Calculated properties

formula	system	theory	remark	In 3d5/2 binding energy (referenced to the vacuum level of the adsorbate-free surface, calibrated to one measured line) [eV]
amorphous InGaZnO<sub>4</sub> surface at a coverage of 6.9 OH per nm²	surface In atom (bonded to 4 O, and to C of the adsorbate; 1.3 Å below the adsorbate-free surface's top heavy atom) beside intact adsorbed MgCp2, coverage = 0.86/nm2	PBEsol ΔSCF on r2SCAN+rVV10 geometries	its lab check passed, but had no case like this; one small patch, and a learned potential made the glass; the surface is metastable, as it has a lower form; partly dissociated, with a bond stretched by over 18%; its calibration, in a metal, may not carry over; a bond of the surface opens	449.22